Computed values

crystal & case & functional & ¹¹B nuclear quadrupole coupling eQV_zz/h [MHz] & net spin within the atom's Voronoi cell [electrons] \\
\hline
h-BN & Be-C pair (Be_B–C_B), at the measured lattice, charge -1, spin 1/2, about Cs symmetry, nucleus: B with 3 N at 1.41 to 1.48 Å, 2.47 Å from the atom with the most spin & r2SCAN on HSE06 geometries & 3.13 & 0.084 \\